Simulation summary

NbTe2Br2 (space group No. 2), ε_biax = +4.5% in the (001) plane by r2SCAN+D3(BJ) => maximum first-shell Br–neighbour separation r_max 2.897 angstrom, strain perpendicular to the (001) plane -3.092 %